1. monoclinic Ga₂O₃, Se_O defect, 4-fold Ga-coordinated O site, mean distance 2.01 Å, total magnetic moment 1 μB for q = +5 and 0 μB for q = +4: HISS (remark: it has rearranged away from the named sites; one charge is never the lowest (negative U); an unsure charge correction; the host also self-traps holes; such values missed their lab check) vertical photoionization energy for hole emission from charge state +5 2.64 eV
2. HfZrO₄ (Pc, #7), Oᵢ defect, spin magnetic moments of 0 and 1 μB in charge states 0 and -1, respectively: DD-r2SCAN (remark: a lower electronic state was found; one charge is never the lowest (negative U); such values missed their lab check) vertical photoionization energy for electron emission from charge state -1 6.14 eV
3. cubic Y2O3 (Ia-3), Ca on Y's site, on the Y site with 6 O neighbours at a mean 2.28 Å, net spin 1 μB at charge 0 and 0 μB at charge -1: DD-r2SCAN (remark: the same atoms are lower as another defect; the host also self-traps holes; such values missed their lab check) vertical photoionization energy for hole emission from charge state 0 2.75 eV
4. anatase TiO2 (I41/amd), Zn on Ti's site, net spin 1 μB at charge -1 and 0 μB at charge -2: r2SCAN meta-GGA (remark: one charge is never the lowest (negative U); the host also self-traps holes; such energies were too low in their lab check) vertical photoionization energy for hole emission from charge state -1 1.56 eV
5. A-La₂O₃, Fe_La defect, spin magnetic moments of 7 and 6 μB in charge states +2 and +1, respectively: r2SCAN meta-GGA (remark: the spin is unsure; the host also self-traps holes; such energies were too low in their lab check) vertical photoionization energy for hole emission from charge state +2 0.91 eV
6. monoclinic ZrO2 (P21/c), Ag on Zr's site, net spin 0 μB at charge +1 and 1 μB at charge 0: HSE06 hybrid DFT (remark: the same atoms are lower as another defect; the spin is unsure; one charge is never the lowest (negative U); the host also self-traps holes; such energies were too low in their lab check) vertical photoionization energy for hole emission from charge state +1 3.00 eV